Computed values

Within transition-state theory on HSE06-D3(BJ)//r²SCAN+rVV10, the reaction O-H* + MoCl5 → O-MoCl4* + HCl at a full inhibitor layer of dichlorodimethylsilane (bound by SiMe2Cl2 + H* → SiC2H6Cl* + HCl; 2.8 per nm²), less one molecule per cell, on amorphous SiO2 film surface with an areal OH density of 4.1/nm² (in-plane cell area 1.45 nm², pressure of the gas 10 Pa) (remark: not checked against measurements; one patch of a glass that a learned potential made; the slab has a lower form; with estimated vibrations) is found to have a log10 of the site-normalized net reaction rate in s⁻¹ at 250 °C, with competing channels neglected of -2.3, a log10 of the site-normalized net reaction rate in s⁻¹ at 400 °C, with competing channels neglected of -2.1 and a log10 of the site-normalized net reaction rate in s⁻¹ at 550 °C, with competing channels neglected of -1.9.